DFT results

zinc-blende SiC (3C, F-43m) with 6.25% Pb substitution on the Si sublattice (3.0×10²¹ dopants/cm³), periodic charge-neutral doping, pristine r2SCAN lattice constants, SOC not included; DFT (r2SCAN) (remark: not checked against measurements); mean energy of the Pb s level in the conduction band (above the valence band edge) 4.53 eV; bottom of the Pb s level in the conduction band (above the valence band edge) 3.95 eV; top of the Pb s level in the conduction band (above the valence band edge) 4.92 eV; filling of the Pb s level in the conduction band 0.0 %; share on Pb of the Pb s level in the conduction band 32 %